Task: estimate the r2SCAN result for CaAu2In4 (space group No. 65).
Answer: imaginary part of the interband dielectric function at 3 eV 7.6 and imaginary part of the interband dielectric function at 5 eV 3.1